Crystal; Case; Method; Remark; Monolayer thickness (top atom of the uncoated surface to top atom of the molecules, excluding H) [Å]
bare Ru(0001); ordered monolayer of the phosphonic acid C11H25O3P (R-PO(OH)2 → RPO3H* + ½ H2, R = undecyl), 3.17 molecules per nm², 1 per cell; rev-vdW-DF2; this kind of calculation missed its lab check; 11.1
HfO₂(-111) (monoclinic, clean surface); ordered monolayer of the carboxylic acid C12H24O2 (R-COOH → RCOO* + H*, R = undecyl, H* on a surface anion), 4.58 molecules per square nanometre, with 2 in the computational cell; rev-vdW-DF2; this kind of calculation missed its lab check; 12.8
clean Mo(110); ordered monolayer of the phosphonic acid C10H6F17O3P (R-PO(OH)2 → RPO3H* + ½ H2, R = 1H,1H,2H,2H-perfluorodecyl), 2.86 molecules per square nanometre, with 1 in the computational cell; rev-vdW-DF2; this kind of calculation missed its lab check; 13.1
clean Cu(100); ordered monolayer of the phosphonic acid C11H25O3P (R-PO(OH)2 → RPO3H* + ½ H2, R = undecyl), 5.26 molecules per square nanometre, with 2 in the computational cell; rev-vdW-DF2; "this kind of calculation missed its lab check; a proton has passed between the heads, so the equation gives their average form"; 16.0
bare Co(0001); ordered monolayer of the carboxylic acid C5H10O2 (R-COOH → RCOO* + ½ H2, R = butyl), 4.76 molecules per nm², 1 per cell; rev-vdW-DF2; this kind of calculation missed its lab check; 7.0
hydroxylated α-Al2O3(0001), with 15.3 bridging OH per nm²; ordered monolayer of the aminosilane C22H49NSi (O-H* + R-SiMe2(NMe2) → O-SiMe2R* + HNMe2, R = octadecyl), 2.56 molecules per nm², 2 per cell; rev-vdW-DF2; this kind of calculation missed its lab check; 14.3
bare monoclinic WO3(001); ordered monolayer of the thiol C11H22S (R-SH → RS* + H*, R = undec-10-enyl, H* on a surface anion), 1.84 molecules per nm², 1 per cell; rev-vdW-DF2; "this kind of calculation missed its lab check; protons moved, so the layer isn't quite the equation's product"; 5.5
bare anatase TiO2(101); ordered monolayer of the alcohol C4H10O (R-OH → RO* + H*, R = butyl, H* on a surface anion), 5.17 molecules per nm², 2 per cell; rev-vdW-DF2; "this kind of calculation missed its lab check; protons moved, so the layer isn't quite the equation's product"; 5.7
Si(100)-(2×1):H with one H per dimer Si; ordered monolayer of the alkyne C12H5F17 (Si-H* + R-C≡CH → Si-CH=CHR*, R = 1H,1H,2H,2H-perfluorodecyl), 2.26 molecules per square nanometre, with 2 in the computational cell; rev-vdW-DF2; this kind of calculation missed its lab check; 11.5
clean Ir(111); ordered monolayer of the thiol C12H26S (R-SH → RS* + ½ H2, R = dodecyl), 3.93 molecules per square nanometre, with 1 in the computational cell; rev-vdW-DF2; this kind of calculation missed its lab check; 12.7
bare W(110); ordered monolayer of the phosphonic acid C12H11O3P (R-PO(OH)2 → RPO3H* + ½ H2, R = biphenyl-4-yl), 4.04 molecules per nm², 2 per cell; rev-vdW-DF2; this kind of calculation missed its lab check; 11.4
ZrO₂(-111) (monoclinic, clean surface); ordered monolayer of the carboxylic acid C19H38O2 (R-COOH → RCOO* + H*, R = octadecyl, H* on a surface anion), 2.25 molecules per square nanometre, with 1 in the computational cell; rev-vdW-DF2; this kind of calculation missed its lab check; 10.5
adsorbate-free TiN(100); ordered monolayer of the carboxylic acid C7H6O2 (R-COOH → RCOO* + ½ H2, R = phenyl), 4.48 molecules per square nanometre, with 2 in the computational cell; rev-vdW-DF2; this kind of calculation missed its lab check; 6.9
hydroxylated (0001) surface of α-quartz SiO₂ (geminal silanols, 9.7 OH/nm²); ordered monolayer of the aminosilane C14H16F17NSi (O-H* + R-SiMe2(NMe2) → O-SiMe2R* + HNMe2, R = 1H,1H,2H,2H-perfluorodecyl), 2.44 molecules per square nanometre, with 2 in the computational cell; rev-vdW-DF2; this kind of calculation missed its lab check; 11.7